When ThNCl (P4/nmm) is calculated with DFT (r2SCAN), the volume is 19.5 Å³ per atom.

When GeSbTe3 (R-3) is calculated with r2SCAN+D4, the density ρ is 5.79 g/cm³ and the E_compound − E_competing phases is -28 meV/atom.

We ran DFT (r2SCAN) on RaNbO₃ (Pm3̄m) and found that its volume is 14.2 Å³ per atom.

When Pt2SeS3 (P63mc) is calculated with r2SCAN+rVV10, the density ρ is 7.81 g/cm³ and the cohesive energy per atom is 4.47 eV per atom.

When brannerite-type ZnV₂O₆ is calculated with r2SCAN+rVV10, the total magnetic moment per atom is 0.00 μ_B/atom.

We ran r2SCAN, averaged at 300 K on MgPH (Ama2) and found that its mean hole effective mass mh* is 0.58 mₑ.

We ran the learned potential PET-MAD, at its own relaxed structure and not DFT's on HfTc₆Ga (I4/mmm) and found that its MLIP-relaxed volume is 14.96 Å³ per atom, its MLFF-predicted E_form after MLFF relaxation is -0.245 eV per atom and its ΔE_MLIP vs. competing phases (all phases MLIP-relaxed) is 36 meV/atom.

We ran r2SCAN+rVV10 on NaCrTe2 (P-3m1) (remark: or more) and found that its effective electron mass mn* in the direction of largest mass is 50 mₑ and its hole effective mass in the heaviest direction is 50 mₑ.